Task: estimate the LDA on r²SCAN+rVV10 geometries result for a substrate-free HfO$_{2}$ film 6 cation layers thick, cut parallel to the (001) plane of the monoclinic P21/c crystal (after adsorption of 2 HCl per 26 Å² on each of the two surfaces) (remark: not checked against measurements).
Answer: surface formation energy (mean of both faces, relative to the crystal and free HCl at 0 K) -0.4 J/m², E$_{rel}$ w.r.t. monoclinic P21/c bulk and HCl(g) at 0 K -105.3 meV per cation and total-energy change on adsorption per HCl added to the pristine slab (negative if stabilizing) -1.951 eV

Q: What does r²SCAN on r²SCAN+rVV10 geometries give for a free-standing (211) film of 5 cation layers cut from antipolar orthorhombic (Pbca) ZrO2 (indexed on a 10.1 × 5.3 × 5.1 Å cell, bare) (remark: not checked against measurements)?
A: The surface formation energy (mean of both faces) is 1.2 J/m², the E$_{rel}$ (reference: bulk monoclinic P21/c) is 393.2 meV per cation, the total energy of the corresponding bulk phase relative to the bulk m-phase (P21/c) is 39.8 meV per cation and the magnitude of the vacuum-level offset between the two faces is 0.00 eV.

Task: estimate the HSE06 on r²SCAN+rVV10 geometries result for a substrate-free brookite-type TiO$_{2}$ film ((010) orientation, 3 cation layers) (bare slab, Miller indices for a 9.2 × 5.4 × 5.1 Å cell) (remark: not checked against measurements).
Answer: surface formation energy (mean of both faces) 0.9 J/m² and magnitude of the vacuum-level offset between the two faces 0.00 eV

Q: What does HSE06 on r²SCAN+rVV10 geometries give for a substrate-free Hf$_{0.5}$Zr$_{0.5}$O$_{2}$ film 8 cation layers thick, cut parallel to the (011) plane of the monoclinic P21/c crystal (Hf and Zr ordered on alternate planes, bare slab with its in-plane cell relaxed, areas taken before relaxation) (remark: not checked against measurements)?
A: The surface formation energy (mean of both faces) is 1.5 J/m², the E$_{rel}$ (reference: bulk monoclinic P21/c) is 446.4 meV per cation and the magnitude of the vacuum-level offset between the two faces is 0.03 eV.

Q: What does DFT (PBEsol) give for the (553) surface of Ir (Fm-3m) (unreconstructed, vicinal to (111)) (remark: not checked against measurements)?
A: The surface formation energy is 3.0 J/m².

Task: estimate the RPBE//rev-vdW-DF2 result for a (1 0 1) slab of Rh$_{2}$Si (No. 62) (outer planes as cut: Rh/Rh/Si/Rh at depths of 0.0/0.2/0.5/0.8 Å, axes: 5.5 × 3.9 × 7.4 Å) (remark: not checked against measurements).
Answer: surface formation energy (at mid-range chemical potentials) 2.2 J/m²